DFT results

* wurtzite CdSe (P63mc) with Br on 1.39% of the Se sites (2.4×10²⁰ cm⁻³), periodic array of neutral dopants, at the undoped r2SCAN+rVV10 lattice, no spin-orbit coupling: LAK on r2SCAN geometries (remark: the same calculation in HSE06 missed its lab check) Fermi level relative to the valence band maximum 2.194 eV, blue shift of the absorption edge 0.814 eV, electron effective mass from the plasma frequency 0.271 mₑ, bare free-carrier plasmon energy 1.12 eV
* Zn<sub>2</sub>SnO<sub>4</sub> (P<sub>4122</sub>) doped with W on 6.25% of the Sn sites (7.7×10²⁰ cm⁻³), without spin-orbit coupling, periodic arrangement of neutral dopant atoms, undoped bulk r2SCAN cell dimensions: TASK on r2SCAN geometries (remark: the same calculation in HSE06 missed its lab check; the band is ill-defined, so it's taken as rigid; dopant states pin the Fermi level, so the carrier count is an estimate) Fermi level relative to the valence band maximum 3.499 eV, blue shift of the absorption edge 0.599 eV